DFT results

Q: What does DFT (r2SCAN) give for BaPdInGe₂ (No. 107)?
A: The mean Bader effective charge QB of Ba is 1.25 e, the mean Bader effective charge QB of Pd is -0.72 e, the mean Bader effective charge QB of In is 0.05 e and the mean Bader effective charge QB of Ge is -0.29 e.

Q: What does DFT (r2SCAN) give for Ir2HfIn (I4/mmm)?
A: The mean Bader effective charge QB of Ir is -1.26 e, the mean Bader effective charge QB of Hf is 1.83 e and the mean Bader effective charge QB of In is 0.68 e.

Task: estimate the DFT (r2SCAN) result for PdAsO4·H2O (C2/c).
Answer: mean Bader effective charge QB of Pd 1.41 e, mean Bader effective charge QB of H 0.66 e, mean Bader effective charge QB of As 2.82 e and mean Bader effective charge QB of O -1.11 e

Q: What does DFT (r2SCAN) give for Li₆Po₂Se (No. 139)?
A: The mean Bader effective charge QB of Li is 0.88 e, the mean Bader effective charge QB of Po is -1.74 e and the mean Bader effective charge QB of Se is -1.79 e.

Q: What does r²SCAN+U give for LiMnGeO₄ (No. 74)?
A: The mean Bader effective charge QB of Li is 0.90 e, the mean Bader effective charge QB of Mn is 1.81 e, the mean Bader effective charge QB of Ge is 2.49 e and the mean Bader effective charge QB of O is -1.30 e.

Q: What does DFT (r2SCAN) give for Hf₂SnN MAX phase (No. 194)?
A: The mean Bader effective charge QB of Hf is 1.50 e, the mean Bader effective charge QB of Sn is -1.00 e and the mean Bader effective charge QB of N is -2.01 e.

Q: What does DFT (r2SCAN) give for Ti₃MoGa (No. 63)?
A: The mean Bader effective charge QB of Ti is 0.86 e, the mean Bader effective charge QB of Mo is -1.29 e and the mean Bader effective charge QB of Ga is -1.17 e.

Q: What does r²SCAN+U give for trirutile CoTa₂O₆?
A: The mean Bader effective charge QB of Co is 1.47 e, the mean Bader effective charge QB of Ta is 3.06 e and the mean Bader effective charge QB of O is -1.27 e.

Q: What does r²SCAN+rVV10 give for C15H19CoO (P-1)?
A: The mean Bader effective charge QB of Co is 0.68 e, the mean Bader effective charge QB of H is 0.04 e, the mean Bader effective charge QB of C is -0.02 e and the mean Bader effective charge QB of O is -1.21 e.

Q: What does DFT (r2SCAN) give for LaPt₂Al₅ (No. 71)?
A: The mean Bader effective charge QB of La is 1.56 e, the mean Bader effective charge QB of Pt is -4.29 e and the mean Bader effective charge QB of Al is 1.40 e.

Q: What does DFT (r2SCAN) give for Zr₃Pd₄Cu₂ (No. 12)?
A: The mean Bader effective charge QB of Zr is 1.66 e, the mean Bader effective charge QB of Pd is -1.00 e and the mean Bader effective charge QB of Cu is -0.50 e.

Task: estimate the r²SCAN+rVV10 result for K₃DyAs₂S₈ (No. 15).
Answer: mean Bader effective charge QB of K 0.84 e, mean Bader effective charge QB of Dy 1.98 e, mean Bader effective charge QB of As 1.21 e and mean Bader effective charge QB of S -0.87 e

Q: What does DFT (r2SCAN) give for Y3Pt4In2 (C2/m)?
A: The mean Bader effective charge QB of Y is 1.78 e, the mean Bader effective charge QB of Pt is -1.51 e and the mean Bader effective charge QB of In is 0.35 e.

Q: What does r²SCAN+rVV10 give for Sr₂PdGa (No. 160)?
A: The mean Bader effective charge QB of Sr is 1.01 e, the mean Bader effective charge QB of Pd is -1.40 e and the mean Bader effective charge QB of Ga is -0.63 e.

Task: estimate the DFT (r2SCAN) result for LaYC₄ (No. 12).
Answer: mean Bader effective charge QB of La 1.81 e, mean Bader effective charge QB of Y 1.98 e and mean Bader effective charge QB of C -0.95 e

Task: estimate the DFT (r2SCAN) result for LuCu₄Al₈ (No. 139).
Answer: mean Bader effective charge QB of Lu 1.45 e, mean Bader effective charge QB of Cu -1.55 e and mean Bader effective charge QB of Al 0.60 e

Task: estimate the DFT (r2SCAN) result for Zr2Pt9Ge (P4/mmm).
Answer: mean Bader effective charge QB of Zr 1.97 e, mean Bader effective charge QB of Pt -0.52 e and mean Bader effective charge QB of Ge 0.74 e

Q: What does DFT (r2SCAN) give for K₃HS₂O₈ (No. 15)?
A: The mean Bader effective charge QB of K is 0.90 e, the mean Bader effective charge QB of H is 0.64 e, the mean Bader effective charge QB of S is 4.05 e and the mean Bader effective charge QB of O is -1.43 e.

Q: What does DFT (r2SCAN) give for ZrGeSb (No. 129)?
A: The mean Bader effective charge QB of Zr is 1.47 e, the mean Bader effective charge QB of Ge is -0.63 e and the mean Bader effective charge QB of Sb is -0.83 e.

Q: What does DFT (r2SCAN) give for Cs5Hg19 (I4/m)?
A: The mean Bader effective charge QB of Cs is 0.75 e and the mean Bader effective charge QB of Hg is -0.20 e.

Task: estimate the DFT (r2SCAN) result for Ti₂PdCu (No. 139).
Answer: mean Bader effective charge QB of Ti 1.14 e, mean Bader effective charge QB of Pd -1.46 e and mean Bader effective charge QB of Cu -0.82 e

Task: estimate the r²SCAN+rVV10 result for MgRh₂Bi₄ (No. 166).
Answer: mean Bader effective charge QB of Mg 1.54 e, mean Bader effective charge QB of Rh -0.79 e and mean Bader effective charge QB of Bi 0.01 e

Q: What does DFT (r2SCAN) give for Th₂N₂S (No. 164)?
A: The mean Bader effective charge QB of Th is 2.43 e, the mean Bader effective charge QB of N is -1.75 e and the mean Bader effective charge QB of S is -1.35 e.

Q: What does DFT (r2SCAN) give for Ti₂CrIr₂AgAl₂ (No. 115)?
A: The mean Bader effective charge QB of Ti is 1.43 e, the mean Bader effective charge QB of Cr is 0.09 e, the mean Bader effective charge QB of Ir is -2.87 e, the mean Bader effective charge QB of Ag is -0.74 e and the mean Bader effective charge QB of Al is 1.77 e.

Task: estimate the DFT (r2SCAN) result for SrPtGeO₅ (No. 15).
Answer: mean Bader effective charge QB of Sr 1.66 e, mean Bader effective charge QB of Pt 1.68 e, mean Bader effective charge QB of Ge 2.42 e and mean Bader effective charge QB of O -1.15 e

Task: estimate the DFT (r2SCAN) result for Na₂(SH)Br (No. 11).
Answer: mean Bader effective charge QB of Na 0.87 e, mean Bader effective charge QB of H -0.11 e, mean Bader effective charge QB of S -0.76 e and mean Bader effective charge QB of Br -0.87 e

Q: What does DFT (r2SCAN) give for MnNi₆Rh (No. 123)?
A: The mean Bader effective charge QB of Mn is 0.68 e, the mean Bader effective charge QB of Ni is -0.06 e and the mean Bader effective charge QB of Rh is -0.30 e.

Q: What does DFT (r2SCAN) give for Tm₂S₃ (No. 11)?
A: The mean Bader effective charge QB of Tm is 1.99 e and the mean Bader effective charge QB of S is -1.33 e.

Q: What does r²SCAN+rVV10 give for C₁₃H₁₈N₂O (No. 4)?
A: The mean Bader effective charge QB of C is 0.21 e, the mean Bader effective charge QB of H is 0.06 e, the mean Bader effective charge QB of O is -1.27 e and the mean Bader effective charge QB of N is -1.22 e.

Task: estimate the DFT (r2SCAN) result for AgPbF₆ (No. 2).
Answer: mean Bader effective charge QB of Ag 1.36 e, mean Bader effective charge QB of Pb 2.50 e and mean Bader effective charge QB of F -0.64 e

Q: What does DFT (r2SCAN) give for Li₃RhH₆ (No. 62)?
A: The mean Bader effective charge QB of Li is 0.89 e, the mean Bader effective charge QB of Rh is -0.04 e and the mean Bader effective charge QB of H is -0.44 e.

Q: What does r²SCAN+U give for Ba₃SrMo₂O₉ (No. 164)?
A: The mean Bader effective charge QB of Ba is 1.59 e, the mean Bader effective charge QB of Sr is 1.58 e, the mean Bader effective charge QB of Mo is 2.61 e and the mean Bader effective charge QB of O is -1.29 e.